compound, space group, functional, remark, mean electron effective mass [electron masses]
Pb6S2TeSe3, Amm2, TASK, -, 0.24
CsSrScI6, P312, PBEsol, doubtful, 3.33
KCuH2, I-42d, mBJ, -, 0.51
Na2AsPS4, "P1, No. 1", r2SCAN, -, 0.71